formula	symmetry	system	functional	remark	isolated-step energy per unit length (extrapolated from terrace widths of 4.0 to 9.4 Å) [meV/Å]
hexagonal Ru	P6$_{3}$/mmc	non-close-packed step running along [1$\bar{1}$00] on the (0001) surface, unreconstructed, one layer high	DFT-PBEsol	the same calculation in r2SCAN+rVV10 missed its lab check	259.6